Calculated properties

Compound	Symmetry	Case	Method	Change of the cell's net moment with one Br atom added [μB]
distorted-rutile niobium dioxide	I41/a	Br_i	r2SCAN meta-GGA	1